r2SCAN meta-GGA gives orthorhombic Ba2ZnBi2 [No. 59] (treated as non-magnetic) a formation energy per atom of -0.9 eV atom⁻¹.
r2SCAN meta-GGA gives InTiWN2 [P3m1] (no spin) a formation energy per atom of -0.8 eV atom⁻¹.
r²SCAN+U+rVV10 predicts that monoclinic NiZrF7 [No. 9] has a formation energy per atom of -2.9 eV atom⁻¹.
r²SCAN+rVV10 predicts that monoclinic Y2Mn2Te5 [No. 8] has a formation energy per atom of -1.2 eV atom⁻¹.
r2SCAN meta-GGA predicts that hexagonal Zn2TiMoN4 [No. 194] has a formation energy per atom of -0.7 eV atom⁻¹.
r²SCAN+rVV10 gives triclinic Ta3SiBi2 [No. 1] a formation energy per atom of -0.2 eV atom⁻¹.
r²SCANh gives orthorhombic Th3Ir2Ga2 [No. 71] a formation energy per atom of -0.9 eV atom⁻¹.
r2SCAN meta-GGA predicts that trigonal Zr2WN4 [No. 165] has a formation energy per atom of -1.3 eV atom⁻¹.
r2SCAN meta-GGA gives hexagonal TiNi2Si2Bi [No. 194] a formation energy per atom of -0.3 eV atom⁻¹.
r²SCAN+rVV10 predicts that triclinic Ga2Sn2O3 [No. 1] has a formation energy per atom of -1.5 eV atom⁻¹.
r2SCAN meta-GGA predicts that rhombohedral Pt2GaB2 [No. 148] has a formation energy per atom of -0.2 eV atom⁻¹.
HSEsol gives Li4SnTeSe3 [Aea2] a formation energy per atom of -1.0 eV atom⁻¹.
r²SCAN+rVV10 gives trigonal Ni3AgAs3 [No. 156] a formation energy per atom of -0.1 eV atom⁻¹.
r2SCAN meta-GGA gives orthorhombic Ga8C [No. 42] a formation energy per atom of 0.0 eV atom⁻¹.
r2SCAN meta-GGA gives MgSc2Se4 spinel a formation energy per atom of -1.8 eV atom⁻¹.
r2SCAN meta-GGA predicts that hexagonal Co3In [No. 194] has a formation energy per atom of 0.2 eV atom⁻¹.
In the lab, Na2O (Fm-3m) shows a formation enthalpy of -415.9 kJ/mol (298 K). SCAN gives antifluorite Na2O a formation energy per atom of -1.4 eV atom⁻¹.
r²SCAN+rVV10 predicts that TiCoNi2Sb4 [P2/m] has a formation energy per atom of -0.2 eV atom⁻¹.
r²SCAN+rVV10 predicts that monoclinic RuPd3P5 [No. 7] has a formation energy per atom of -0.5 eV atom⁻¹.
r2SCAN meta-GGA predicts that TiSi2N4 [R-3m] has a formation energy per atom of -1.3 eV atom⁻¹.
r²SCAN+rVV10 gives MgAlSb [P3m1] a formation energy per atom of -0.3 eV atom⁻¹.
r2SCAN meta-GGA gives orthorhombic MgBeO2 [No. 31] a formation energy per atom of -2.9 eV atom⁻¹.
r2SCAN meta-GGA gives YRhW3O12 [R-3] a formation energy per atom of -2.3 eV atom⁻¹.
r2SCAN meta-GGA predicts that trigonal MnRuCu3As [No. 156] has a formation energy per atom of 0.0 eV atom⁻¹.